Calculations on Hg2MgSeTe2 in P3m1 (on the lattice of Hg2CdSeTe2) with GGA-PBEsol yield a compression modulus of 38 GPa. With PET-OMAD-S (machine-learned potential), we obtain for VRh in Pmma a formation energy from the elements of -0.4 eV per atom.